Calculations on HF-mediated Si–N bond cleavage in the Si(NHSiH3)2(NH2)-NH2 cluster model of SiN_x in water (with 3 extra explicit water molecules and 1 M etchant, via an associative route other than the lowest route identified) with LC-ωPBE-D3(BJ)/SMD//B3LYP-D4 (remark: this method missed its lab check; ωB97M-V's Si-N barriers are far below those from measured etch rates) yield a Gibbs energy of activation at 25 °C taken as the largest increase from the reactants or any preceding minimum of 23.7 kJ/mol.
With LC-ωPBE-D3(BJ)/SMD//B3LYP-D4, we obtain for the aqueous oxidation of the Ge-Si bond of GeH-Si at a corner of a ten-atom cage cut from silicon and capped with H, as on a (111) face, with Si elsewhere (a cluster model of SiGe) by H2O2 (3 further explicit waters, etchant at 1 mol/L, multistep oxidation) (remark: this method missed its lab check; ωB97M-V's barriers for Ge and SiGe are far above those from measured etch rates) a Gibbs energy of activation at 25 °C taken as the largest increase from the reactants or any preceding minimum of 146.4 kJ/mol and a log10 of the per-bond transition state theory rate in s⁻¹ at 25 °C in 1 M etchant of -12.9.
Calculations on water-induced Si–H bond rupture in Si(GeH3)(SiH3)(OH)–H, a cluster model for SiGe, in aqueous solution (adduct-free direct route in pure H₂O, 3 explicit waters in addition to the reactants) with PBE0-D3(BJ)/SMD//B3LYP-D4 (remark: this method missed its lab check) yield a Gibbs energy of activation at 25 °C taken as the largest increase from the reactants or any preceding minimum of 97.7 kJ/mol and a log10(k_Eyring/s⁻¹) per bond at 25 °C in pure water of -4.3.
Calculations on the breaking of the Ge-Te bond in a cluster model of GeTe, GeH2(OH)-TeGeH3, on reaction with HF in the aqueous phase (3 additional explicit water molecules, 1 M etchant, associative mechanism) with r2SCAN-D4/SMD//B3LYP-D4 (remark: this method missed its lab check) yield a Gibbs energy of activation at 25 °C taken as the largest increase from the reactants or any preceding minimum of 61.8 kJ/mol and a log10 of the per-bond transition state theory rate in s⁻¹ at 25 °C in 1 M etchant of 2.0.
Calculations on HF2⁻-mediated Ge–Si bond scission in the SiGe model cluster Ge(GeH3)2(OH)-SiH3 in water (direct mechanism with no adduct intermediate, 3 additional explicit waters, etchant concentration 1 mol/L) with LC-ωPBE-D3(BJ)/SMD//B3LYP-D4 (remark: this method missed its lab check; ωB97M-V's barriers for Ge and SiGe are far above those from measured etch rates) yield a Gibbs energy of activation at 25 °C taken as the largest increase from the reactants or any preceding minimum of 161.4 kJ/mol and a log10 of the per-bond transition state theory rate in s⁻¹ at 25 °C in 1 M etchant of -15.5.
Calculations on the aqueous etch step in which H2O, aided by the F⁻ ion, breaks the Si-Ge bond of the SiGe model cluster Si(GeH3)(OH)2-GeH3 (with 3 extra explicit water molecules and 1 M etchant, via an associative route other than the lowest route identified) with ωB97M-V/SMD//B3LYP-D4 (remark: this method missed its lab check; ωB97M-V's barriers for Ge and SiGe are far above those from measured etch rates) yield a Gibbs energy of activation at 25 °C taken as the largest increase from the reactants or any preceding minimum of 60.4 kJ/mol.
Calculations on the aqueous cleavage of the Si-O bond of Si(OH)3-OAl(OH)3⁻ (a cluster model of a silicate of Al) by F⁻ (with 3 extra explicit water molecules and 1 M etchant, via an associative route other than the lowest route identified) with ωB97M-V/SMD//B3LYP-D4 (remark: this method missed its lab check; continuum solvation is poor at so high a charge; the metal has fewer neighbors than in many solids, so may react far more easily than its film; the metal may hold too few waters; forms with a further bridge, which can be much lower, were left out) yield a Gibbs energy of activation at 25 °C taken as the largest increase from the reactants or any preceding minimum of 104.6 kJ/mol.
Calculations on the breaking of the Si-N bond by OH⁻(aq) in SiN_x modeled as the cluster SiF3-NH2 (3 additional explicit water molecules, 1 M etchant, associative mechanism) with ωB97M-V/C-PCM//B3LYP-D4 (remark: this method missed its lab check; ωB97M-V's Si-N barriers are far below those from measured etch rates) yield a Gibbs energy of activation at 25 °C taken as the largest increase from the reactants or any preceding minimum of 38.0 kJ/mol and a log10 of the per-bond transition state theory rate in s⁻¹ at 25 °C in 1 M etchant of 6.1.
With DLPNO-CCSD(T)/CBS//B3LYP-D4 plus ωB97M-V/SMD solvation, we obtain for acid hydrolysis of the Si–N bond in the silicon nitride cluster model Si(NH2)3-NH2 by H3O⁺ in aqueous solution (with 3 extra explicit water molecules and 1 M etchant, via an associative route other than the lowest route identified) (remark: this method missed its lab check; ωB97M-V's Si-N barriers are far below those from measured etch rates) a Gibbs energy of activation at 25 °C taken as the largest increase from the reactants or any preceding minimum of 43.3 kJ/mol.
With ωB97M-V/C-PCM//B3LYP-D4, we obtain for the breaking of the Si-O bond in a cluster model of SiO2, Si(OH)2F-OSi(OH)3, on reaction with H3PO4 in the aqueous phase (3 additional explicit water molecules, 1 M etchant, associative mechanism) (remark: this method missed its lab check) a Gibbs energy of activation at 25 °C taken as the largest increase from the reactants or any preceding minimum of 51.2 kJ/mol and a log10 of the per-bond transition state theory rate in s⁻¹ at 25 °C in 1 M etchant of 3.8.
With LC-ωPBE-D3(BJ)/SMD//B3LYP-D4, we obtain for the reaction of SiF3–OSiH3 (model compound for SiO2) with HF and the H3O⁺ ion that cleaves the Si–O linkage in water (associative mechanism, 3 additional explicit waters, preformed etchant complex at 1 mol/L) (remark: this method missed its lab check) a Gibbs energy of activation at 25 °C taken as the largest increase from the reactants or any preceding minimum of 55.2 kJ/mol and a log10 of the Eyring rate constant per bond (s⁻¹) at 25 °C and 1 M preassociated etchant of 3.1.
With ωB97M-V/C-PCM//B3LYP-D4, we obtain for the aqueous cleavage of the Si-O bond of Si(OSiH3)2F-OSiH3 (a cluster model of SiO2) by NH3 (3 further explicit waters, etchant at 1 mol/L, associative path) (remark: this method missed its lab check) a Gibbs energy of activation at 25 °C taken as the largest increase from the reactants or any preceding minimum of 86.0 kJ/mol and a log10 of the per-bond transition state theory rate in s⁻¹ at 25 °C in 1 M etchant of -2.3.
Calculations on the reaction in which OH⁻, accompanied by N(CH3)4⁺, splits the Si–N bond of the silicon nitride model fragment Si(OH)3-N(SiH3)2 in an aqueous medium (associative mechanism, 3 additional explicit waters, preformed etchant complex at 1 mol/L) with r2SCAN-D4/SMD//B3LYP-D4 (remark: this method missed its lab check; ωB97M-V's Si-N barriers are far below those from measured etch rates) yield a Gibbs energy of activation at 25 °C taken as the largest increase from the reactants or any preceding minimum of 67.0 kJ/mol and a log10 of the Eyring rate constant per bond (s⁻¹) at 25 °C and 1 M preassociated etchant of 1.1.
Calculations on the aqueous cleavage of the Hf-N bond of Hf(NH2)3-NHHf(NH2)3 (a cluster model of a nitrogen-rich nitride of Hf) by water (3 further explicit waters, in pure water, hydrolysis) with ωB97M-V/C-PCM//B3LYP-D4 (remark: this method missed its lab check; the metal has fewer neighbors than in many solids, so may react far more easily than its film; the metal may hold too few waters; ωB97M-V's barriers on metals are below measured ones; forms with a further bridge, which can be much lower, were left out) yield a Gibbs energy of activation at 25 °C taken as the largest increase from the reactants or any preceding minimum of 64.3 kJ/mol and a log10(k_Eyring/s⁻¹) per bond at 25 °C in pure water of 1.5.
With ωB97M-V/C-PCM//B3LYP-D4, we obtain for the breaking of the Si-Ge bond in a cluster model of SiGe, SiH(GeH3)(SiH3)-GeH3, on reaction with HF in the aqueous phase (with 3 extra explicit water molecules and 1 M etchant, via an associative route other than the lowest route identified) (remark: this method missed its lab check; ωB97M-V's barriers for Ge and SiGe are far above those from measured etch rates) a Gibbs energy of activation at 25 °C taken as the largest increase from the reactants or any preceding minimum of 119.8 kJ/mol.
With PBE0-D3(BJ)/SMD//B3LYP-D4, we obtain for the aqueous cleavage of the Si-N bond of Si(NH2)2F-NHSiH3 (a cluster model of silicon nitride) by acid hydrolysis with H3O⁺ (1 further explicit water, etchant at 1 mol/L, associative path) (remark: this method missed its lab check; probably overstates the barrier, as another protonated group would leave first; with so few waters the separated reactants lie too high, so the etchant seems too reactive; ωB97M-V's Si-N barriers are far below those from measured etch rates) a Gibbs energy of activation at 25 °C taken as the largest increase from the reactants or any preceding minimum of 71.4 kJ/mol and a log10 of the per-bond transition state theory rate in s⁻¹ at 25 °C in 1 M etchant of 0.3.